{"formula": "a C dangling bond (backed by three Si) near the interface of SiO2 on 4H-SiC(1-100)", "case": "1.4 Å into the 4H-SiC from interface 2", "xc": "HSE06 hybrid DFT", "remark": "one site in one model; shallow levels aren't counted", "stable charge with the Fermi level at the VBM of 4H-SiC [e]": 0.00, "stable charge with the Fermi level at the CBM of 4H-SiC [e]": -1}